Calculated properties

Q: What does r2SCAN+rVV10 give for ZrF4·3H2O (P-1, no. 2)?
A: The mean Bader atomic volume of zirconium is 9.4 Å3, the mean Bader atomic volume of oxygen is 15.7 Å3, the mean Bader atomic volume of hydrogen is 1.5 Å3 and the mean Bader atomic volume of fluorine is 14.7 Å3.

Task: estimate the r2SCAN result for Y2Au2Ga3 (C2/m, no. 12).
Answer: mean Bader atomic volume of yttrium 15.9 Å3, mean Bader atomic volume of gold 26.4 Å3 and mean Bader atomic volume of gallium 18.2 Å3